{"formula": "monoclinic lithium chromium vanadium oxide Li2CrVO4", "sg": "C2/m", "xc": "r2SCAN+U", "site moments (Cr) [μB]": 2.40, "site moments (V) [μB]": -1.49}
{"formula": "triclinic yttrium osmium bromide Y10Os2Br15", "sg": "P-1", "xc": "r2SCAN+rVV10", "site moments (Os) [μB]": -0.04}
{"formula": "TiPtGa2", "sg": "Cmcm", "xc": "DFT-r2SCAN", "site moments (Ti) [μB]": 0.44}
{"formula": "monoclinic yttrium cobalt platinum oxide Y2CoPtO6", "sg": "P2_1/c", "xc": "r2SCAN+U", "site moments (Co) [μB]": 2.56, "site moments (Pt) [μB]": 0.04}
{"formula": "cubic hafnium manganese germanide Hf4Mn7Ge6", "sg": "Im-3m", "xc": "DFT-r2SCAN", "site moments (Hf) [μB]": -0.21, "site moments (Ge) [μB]": -0.04}
{"formula": "orthorhombic BaCaZn2 intermetallic", "sg": "Amm2", "xc": "DFT-r2SCAN", "site moments (Ba) [μB]": 0.05, "site moments (Ca) [μB]": 0.03}
{"formula": "cubic barium calcium ruthenium oxide Ba2CaRuO6", "sg": "Fm-3m", "xc": "DFT-r2SCAN", "site moments (Ru) [μB]": 1.07, "site moments (O) [μB]": 0.07}
{"formula": "rhombohedral Sc3Np(BO3)4", "sg": "R3", "xc": "r2SCAN+U", "site moments (Np) [μB]": 3.54}
{"formula": "YCrGa5", "sg": "P4/mmm", "xc": "DFT-r2SCAN", "site moments (Y) [μB]": -0.04, "site moments (Cr) [μB]": 2.84}
{"formula": "monoclinic rubidium magnesium uranium selenide Rb2MgU2Se6", "sg": "C2/m", "xc": "r2SCAN+rVV10", "site moments (U) [μB]": 2.03}
{"formula": "monoclinic Sr3Ca5Mn7FeO24", "sg": "Cm", "xc": "r2SCAN+U", "site moments (Fe) [μB]": 3.42}
{"formula": "rhombohedral Ni2CoFe3(PO4)6", "sg": "R3", "xc": "r2SCAN+U", "site moments (Co) [μB]": 2.99}